* Mg1 Se2 Zn1 (P-4m2), Mn_i center, chemically ordered alloy: r²SCAN+rVV10 with HSE06 band edges (remark: a lower state may be missing) highest stable charge 2 e, lowest stable charge 0.00 e
* Cd1 Mg3 Te4 (P-43m), Pd_i center, chemically ordered alloy: hybrid DFT (HSE06) (remark: a lower state may be missing; this method missed its lab check) highest stable charge 1 e, lowest stable charge 0.00 e
* 1T-HfS2, Be_Hf center: DD-RSH-CAM (remark: a further charge may be stable) highest stable charge 0.00 e, lowest stable charge -2 e
* cristobalite-like GeSe2 (I-42d), Ni_Ge center: r²SCAN+rVV10 with HSE06 band edges (remark: a further charge may be stable; this method missed its lab check) highest stable charge 1 e, lowest stable charge -2 e
* Al2SbAs (P-4m2), interstitial Au, an ordered alloy: hybrid DFT (HSE06) (remark: a lower state may be missing; a further charge may be stable; this method missed its lab check) highest stable charge 1 e, lowest stable charge -1 e
* rhombohedral BaTiO3 (R3m), P_i center: hybrid DFT (HSE06) (remark: a lower state may be missing; this method missed its lab check) highest stable charge 5 e, lowest stable charge -1 e
* Al1 In1 P2 (P-4m2), Ru_i center: r²SCAN with HSE06 band edges (remark: a lower state may be missing) highest stable charge 2 e
* rock-salt PbSe, Cl_Se center: r²SCAN+rVV10 with HSE06 band edges (remark: a further charge may be stable; this method missed its lab check) highest stable charge 1 e, lowest stable charge 0.00 e